With r2SCAN, we obtain for an O atom (bonded to 2 Ga and 1 Zn at 1.81 to 1.88 Å) in InGaZnO4 (amorphous, low density, 4.75 g/cm³) (undefected host, quenched structure no. 2) (remark: such values missed their lab check; a learned potential made the glass) a C_Q(¹⁷O) of 6.25 MHz and an EFG tensor asymmetry of 0.28.